DFT results

Compound  Space group  Functional  Remark  Energy relative to the composition-weighted average of InAlN₂ and GaAlN₂ in their Pmn21 forms [meV per atom]
InGaAl₂N₄  Pm  PW91  doubtful: it includes the strain energy of another functional's geometry  19.52